Calculated properties

Within HSE06 hybrid DFT, La2Au6Si (lanthanum gold silicide) in P-3m1 is found to have a calculated band-gap energy of 0.00 eV.